First-principles data

gaseous Cu(acac)(C2Me2), name: (acetylacetonato)(2-butyne)copper
functional: ωB97X-D3(BJ)
q_Hirshfeld(Cu): 0.43 e
net Hirshfeld charge on the acetylacetonato ligand: -0.43 e
Hirshfeld charge on the 2-butyne ligand: 0.01 e